zinc-blende gallium monoarsenide, oxygen–silicon defect pair (O_As–Si_Ga), charge +1, spin 1/2, about C1 symmetry, nucleus: Ga with 3 As at 2.45 to 2.48 Å, with the most spin
functional: DD-PBE0 on HSE06 geometries
remark: this charge is never the stable one; the isotropic part lacks core polarization
Fermi contact term for ⁶⁹Ga: 1467 MHz
dipolar hyperfine coupling T(⁶⁹Ga) (A∥ = A_iso + 2T): 68.0 MHz

single Pb atom on suspended single-layer GaSe with one V_Se in the top face, adsorbed from above, 63-atom sheet supercell
functional: HSE06+rVV10 on r²SCAN+rVV10 geometries
top filled electronic level, measured from the vacuum level on the side where the atom sits: -5.49 eV
E_LUMO vs. vacuum level on the side with the atom: -4.40 eV

OH/H₂O-terminated AlN(0001) (3:1 ratio, all surface Al atoms capped), band of the Al-O stretch of OH bonded to Al (mixed with the motion of the slab's own bonds; the lower in wavenumber of 2 such; 8 modes per cell), slab model with a cell area of 1.0 nm²
functional: DFT (PBEsol)
remark: not checked against measurements; the slab has an unscreened polarization field; rough, from few k-points
infrared band strength per cell, summed over the two in-plane axes: 500 km/mol

reaction [MoO(OH)₃(H₂O)] + C₆H₆O₂ ⇌ [MoO(C₆H₄O₂)(OH)(H₂O)] + 2 H₂O in aqueous solution, ligand, in any protonation state: catecholate
functional: ωB97M-V/SMD//B3LYP-D4 with no outer waters
remark: not checked against measurements, and ωB97M-V/SMD's mean absolute error on binding constants is 9.3 log units
decimal logarithm of the equilibrium constant K at 25 °C: 4.6
standard Gibbs free energy of reaction at 25 °C: -26.5 kJ/mol

pristine C54 TiSi₂(001), Br atom (bonded to Ti of the surface; one of 2 alike) of reacted Br2 (split into 2 × Br (on Ti)), 0.64 nm⁻² coverage
functional: r²SCAN ΔSCF on r²SCAN+rVV10 geometries
remark: its lab check passed, but had no case like this; the thin slab distorts; the surface is metastable, as it has a lower form; other products may be lower
Br 3d5/2 core-level binding energy relative to EF (calibrated against one experimental peak): 68.44 eV

amorphous InGaZnO4, O atom (neighbours Ga at 1.86 Å (which has 4 O), Zn at 2.05 Å (5 O), Zn at 2.06 Å (4 O), In at 2.20 Å (5 O); 2.38 Å from the defect) at an O vacancy with one H 2.7 Å away (charge -1; as H on metal; the missing O was bonded to 1 In and 2 Zn; the metals nearest to the vacant site are Zn at 1.2 Å, Zn at 1.8 Å, In at 2.3 Å, Ga at 2.9 Å and Ga at 2.9 Å)
functional: HSE06 on r²SCAN geometries
remark: such values missed their lab check; a learned potential made the glass; metals trap two of the electrons, and in HSE06 such forms are almost never as stable as charge +1; the sign means little, as η is near 1
C_Q(¹⁷O): -1.24 MHz
EFG asymmetry parameter η: 0.97

InGaAs2, recoiling As atom, CuAu-ordered zinc blende structure, bonded to 2 Ga and 2 In, 144-atom cell at 0 K, kicked about 3° off [-1-1-1], 2° from pointing at a bonded neighbour, on a line that passes 0.1 Å from the In atom 2.6 Å ahead, one trajectory after a recoil of 11.9 eV
functional: HSE06 on r²SCAN geometries
remark: not checked against measurements
trajectory maximum of E_pot − E_pot(perfect crystal): 9.95 eV

TiTaN2 (I41/amd), Mn migration by the vacancy mechanism, an ordered alloy, on N's site, paired with a vacancy of N
functional: PBEsol on r²SCAN geometries
remark: the same calculation in r2SCAN missed its lab check; a lower path may be missing
diffusion activation energy at constant vacancy concentration: 1.57 eV

alpha-aluminum(III) oxide (R3̄c, No. 167), chromium-on-aluminum substitution (Cr_Al), charge +1, spin 1, about C1 symmetry, nucleus: O with 1 Cr at 1.84 Å and 3 Al at 1.89 to 2.04 Å, 1.84 Å from the atom with the most spin
functional: r²SCAN on HSE06 geometries
nuclear quadrupole coupling constant of ¹⁷O: -2.59 MHz
Voronoi spin population of the atom: 0.004 electrons

the aqueous cleavage of the Si-Si bond of SiH(SiH3)2-SiH3 (a cluster model of silicon) by OH⁻, 2 further explicit waters, etchant at 1 mol/L, associative path
functional: r²SCAN-D4/SMD//B3LYP-D4
remark: this method missed its lab check
free energy of the product complex with respect to the isolated reactants at 25 °C: -55.7 kJ/mol

the reaction Rh(cyclo[CH2CH2CHCHCH2CHCHCH])(Cp)* → Rh(Cp)* + cyclo[CH2CH2CHCHCH2CHCHCH]* on Rh(100)
functional: harmonic transition-state theory on optB88-vdW//rev-vdW-DF2
remark: the same calculation in rev-vdW-DF2 missed its lab check on barriers; close to its periodic image, so may depend on the cell's size; DFT didn't follow the whole path; an earlier saddle may be higher
log10 of the reverse rate coefficient in s⁻¹ per surface site at 300 °C, for unit coverages of the reacting species: 2.4

hafnon (hafnium(IV) silicate), aluminum–titanium defect pair (Al_Si–Ti_Hf), charge state 0, total spin 1/2, point group approx. Cs
functional: PBEsol on HSE06 geometries
net unpaired spin on all aluminum atoms combined: -0.01 electrons
net unpaired spin on all hafnium atoms combined: -0.02 electrons
net unpaired spin on all oxygen atoms combined: 1.05 electrons
net unpaired spin on all silicon atoms combined: -0.01 electrons
net unpaired spin on all titanium atoms combined: -0.02 electrons

TaCl₅ on Al-precovered (17.2 nm⁻²), Al-terminated Al₃Ta(110), periodic surface cell of 1.4 square nanometres
functional: rev-vdW-DF2
remark: an adsorbed state may be short-lived
q_ads (Bader): -1.87 e
change in work function due to adsorption: 0.76 eV
ω_max of the adsorbate (harmonic): 312 1/cm

densified amorphous SiO2, reaction Si-O + HCl → Si-Cl + H-O of one molecule with one Si-O bond, at one 1.63 Å bond picked as typical, with the attacked Si bonded to 4 O, and the leaving O to 2 Si at an angle of 124° to the bond
functional: PBE0-D3(BJ) on r²SCAN+rVV10 geometries
remark: the glass is a bond-switching model
calculated gamma-point energy gap of the simulation cell before exposure to the molecule: 8.19 eV
calculated cell bandgap at the Γ point with the molecule adjacent, prior to reaction: 7.35 eV

pristine Cu(111), surface Cu atom (bonded to 9 Cu, and to Sb of the adsorbate; level with the adsorbate-free surface's top heavy atom) beside reacted SbH3 (split into H2Sb (on Cu) and H (on Cu)), 1.14 nm⁻² coverage
functional: r²SCAN+rVV10
remark: other products may be lower
min. Cu-Cu bond distance: 2.47 Å
d_max(Cu–Cu): 2.61 Å
bond length between surface Cu and adsorbate Sb: 2.55 Å

monoclinic ZrO2 (P21/c), Pt on Zr's site, charge +2, spin 1, about C1 symmetry, nucleus: Zr with 7 O at 2.06 to 2.26 Å, 4.33 Å from the atom with the most spin
functional: hybrid DFT (HSE06)
remark: not checked against measurements; a lower, rearranged state exists
⁹¹Zr nuclear quadrupole coupling constant (NQCC): -28.7 MHz
EFG asymmetry parameter η: 0.19